Simulation summary

Lu2TeS2 [Immm], gap: HSE06, wavelength: 589, thickness: 500 by r2SCAN with spin-orbit coupling, by independent particles and with the shift to HSE06's gap, where absorption reaches 1 per μm (remark: by direct transitions alone, 0.46 eV above the indirect gap) => photon energy at which absorption reaches 1 per μm with spin-orbit coupling 2.77 eV